Calculated properties

Sr<sub>2</sub>RhAu in P2<sub>1</sub>/m
functional: DFT-r2SCAN
mean atomic volume: 27.4 A^3/atom

LaInBr4 in R-3m
functional: r2SCAN+rVV10 shifted to the HSE06 gap
static index of refraction (electronic only): 2.06
optical permittivity ε<sub>opt</sub>: 4.26
index of refraction at 589 nm: 2.15
long-wavelength refractive-index anisotropy: 0.078
Δn at 589 nm: 0.104
Abbe number V<sub>d</sub>: 16

MgZn<sub>2</sub>IrO<sub>6</sub> in R3
functional: DFT-r2SCAN
bulk modulus K: 169 GPa

KHgI3·H2O in Pna21
functional: r2SCAN+rVV10
m<sub>h</sub>* (∥ c): 0.68 m₀
a-axis hole effective mass: 1.6 m₀
effective mass of holes in the b direction: 1.6 m₀